Simulation summary

1. C₂₂H₁₆N₂O₁₂ in P-1: r2SCAN+rVV10 average volume per atom 9.1 A^3/atom
2. Fe2Te3Se in Pm: r²SCAN average volume per atom 23.8 A^3/atom